Simulation summary

HSE06 on r2SCAN+rVV10 geometries predicts that monolayer α-In2Se3-type Al2SeTe2 whose planes run Se, Al, Te, Al, Te from the bottom (polar starting point (bottom metal in tetrahedra, top metal in octahedra), relaxed) (remark: not checked against measurements; another form is lower than the polar one) has an out-of-plane 2D polarization (positive upward) of -12.50 pC/m and an electric potential of the vacuum above relative to the vacuum below of -1.411 V.